Computed values

Substitutional Os (OsHf) in Hf (P63/mmc) was studied in r2SCAN meta-GGA, where its local magnetic moment on Os equals 0 Bohr magnetons, its Ω_rel equals -8.1 Å3 and its minimum Os-Hf distance equals 2.65 angstrom.